Calculated properties

[GGA-PBEsol] Mg3S2Se [Immm, #71], (100) surface plane, 9.3 Å slab: surface energy = 1.0 J/m2
[HISS] PtPd2Te6 [R-3], (10-11) surface, 11.3 Å film (remark: doubtful: it includes the strain energy of another functional's geometry): surface energy = 0.6 J/m2
[r²SCAN] RuMg3 [I4/mmm, #139], (100) surface plane, 10.2 Å slab (remark: doubtful: the cell's symmetry or starting geometry may have kept it from a lower structure): surface energy = 1.1 J/m2
[MS1] PbTe2 [I4/mcm], (100) surface, 13.8 Å film (remark: doubtful: it includes the strain energy of another functional's geometry): surface energy = 0.2 J/m2
[PET-OMat-S (machine-learned potential)] Ba5P4 [Cmce], (001) surface, 8.3 Å film: surface energy = 0.3 J/m2
[PET-OMat-S (machine-learned potential)] Pt3Ag [R-3m], (11-20) surface, 4.1 Å film: surface energy = 1.7 J/m2
[BEEF-vdW] ZnRhIrSi [F-43m, #216], (110) surface plane, 4.2 Å slab (remark: doubtful: it includes the strain energy of another functional's geometry): surface energy = 1.4 J/m2
[r2SCAN+D4+SOC] InZnCsP2 [C2/m, #12], (010) surface plane, 6.2 Å slab (remark: doubtful: it includes the strain energy of another functional's geometry): surface energy = 0.6 J/m2